* magnesium platinum oxide (MgPtO2) [Cmmm]: DFT-r2SCAN E_form -1.67 eV atom⁻¹
* Sc2Rh2Au [P4/mbm]: DFT-r2SCAN E_form -0.83 eV atom⁻¹
* gold zirconium germanide (Au2ZrGe) [P4/mmm]: DFT-r2SCAN E_form -0.42 eV atom⁻¹
* Y4SbAs2Te [P2/m]: r²SCAN+rVV10 E_form -1.70 eV atom⁻¹
* OsBr2Cl2 [Cmmm]: r²SCAN+rVV10 E_form -0.46 eV atom⁻¹
* Ac-Pd-Al compound AcPd4Al [Cmmm]: DFT-r2SCAN E_form -0.88 eV atom⁻¹
* Sr5Ag3 [I4/mcm]: DFT-r2SCAN E_form -0.22 eV atom⁻¹
* Ag2CdF4 [Cmmm]: DFT-r2SCAN E_form -1.65 eV atom⁻¹
* Mg-Au-Zn compound MgAu2Zn4 [P42/mnm]: DFT-r2SCAN E_form -0.26 eV atom⁻¹
* NH4AsO2 [P21/c]: r²SCAN+rVV10 E_form -0.83 eV atom⁻¹
* Y-Rh-Cu compound Y5Rh4Cu [P4/mmm]: DFT-r2SCAN E_form -0.74 eV atom⁻¹
* Rb2BaIrO5 [Immm]: DFT-r2SCAN E_form -1.66 eV atom⁻¹
* Ba-Rh-Zn compound Ba3RhZn [Pmmn]: r²SCAN+rVV10 E_form -0.18 eV atom⁻¹
* Cs2PaTe3O12 [R-3m]: DFT-r2SCAN E_form -1.83 eV atom⁻¹
* titanium gold silicide (Ti4AuSi4) [C2/m]: DFT-r2SCAN E_form -0.66 eV atom⁻¹
* Mg-Pt-Al-Sn compound Mg3PtAl3Sn2 [P-62m]: DFT-r2SCAN E_form -0.41 eV atom⁻¹
* Cs2AgMoCl6 [R-3m]: r²SCAN+U+rVV10 E_form -1.65 eV atom⁻¹
* Tl2RhNp3O12 [P1]: r²SCAN+U E_form -2.20 eV atom⁻¹
* FeNi2 [C2/m]: DFT-r2SCAN E_form -0.06 eV atom⁻¹
* Cs2SrMgI6 [Fm-3m]: r²SCAN+rVV10 E_form -1.65 eV atom⁻¹
* K2VF5·H2O [C2/c]: r²SCAN+U E_form -2.63 eV atom⁻¹
* rubidium zirconium telluride (Rb3ZrTe3) [C2/m]: r²SCAN+rVV10 E_form -1.17 eV atom⁻¹
* Cr-Pd-Cu compound CrPd2Cu2 [C2/m]: DFT-r2SCAN E_form -0.09 eV atom⁻¹
* copper iron chloride (CuFeCl5) [P-1]: r²SCAN+U+rVV10 E_form -0.82 eV atom⁻¹
* BaNb3O7N [Cm]: DFT-r2SCAN E_form -2.74 eV atom⁻¹
* vanadium manganese boride (VMnB) [P-62m]: DFT-r2SCAN E_form -0.54 eV atom⁻¹
* Zr-Rh-Ir-Al compound ZrRhIrAl [F-43m]: DFT-r2SCAN E_form -1.00 eV atom⁻¹
* yttrium copper palladium oxide (YCu3Pd4O12) [Im-3]: DFT-r2SCAN E_form -0.98 eV atom⁻¹
* C14H9O10S2Yb [P-1]: r²SCAN+rVV10 E_form -0.71 eV atom⁻¹
* lithium silver chloride (LiAg4Cl7) [Cm]: DFT-r2SCAN E_form -0.80 eV atom⁻¹
* Tl2TeBr [Cmcm]: r²SCAN+rVV10 E_form -0.56 eV atom⁻¹
* titanium nickel antimonide (Ti2Ni9Sb) [P4/mmm]: DFT-r2SCAN E_form -0.33 eV atom⁻¹